Computed values

transition-state theory on RPBE//r2SCAN+rVV10 gives the reaction AsH2C(CH3)3(g) → AsHC(CH3)3* + H* (dissociative adsorption; AsHC(CH3)3 goes to the Si atom and H to the Ge atom) at the two atoms of one dimer (bare Si and bare Ge) on bare Si(001)-2×1 surface (2.36 nm² surface cell) (remark: r2SCAN+rVV10 missed its lab check on barriers) a log10 of the rate constant in s⁻¹ from the adsorbed state at 400 °C of 8.1, a log10 of the rate constant in s⁻¹ from the adsorbed state at 600 °C of 9.2, a log10 of the rate constant in s⁻¹ from the adsorbed state at 800 °C of 9.9 and a log10 of the rate constant in s⁻¹ from the adsorbed state at 1000 °C of 10.4.
transition-state theory on r2SCAN+rVV10 predicts that the reaction Si2H6(g) + H* → SiH3* + SiH4(g) (exchange with a surface group; the molecule's Si atom gives one of its own H atoms to the leaving group, and takes the surface's) at a surface Si atom on H-covered Si(001)-2×1, strained by +1.5% in its plane (2.44 nm² cell) (remark: not checked against measurements) has a log10 of the rate constant in s⁻¹ from the adsorbed state at 800 °C of 3.9.
transition-state theory on HSE06-D3(BJ)//r2SCAN+rVV10 gives the reaction O-SiH2(NEt2)* → O-SiH3* + EtN=CHMe (β-hydride elimination; following O-H* + SiH2(NEt2)2 → O-SiH2(NEt2)* + HNEt2; the grafted Si is bonded to one O of the surface) on non-crystalline SiO₂ with 4.1 surface OH per nm² (1.45 nm² surface cell) (remark: not checked against measurements; one patch of a glass that a learned potential made) a common logarithm of the reaction rate constant over the barrier (s⁻¹) at T = 100 °C of -23.1, a common logarithm of the reaction rate constant over the barrier (s⁻¹) at T = 200 °C of -15.5, a common logarithm of the reaction rate constant over the barrier (s⁻¹) at T = 300 °C of -10.6 and a common logarithm of the reaction rate constant over the barrier (s⁻¹) at T = 400 °C of -7.1.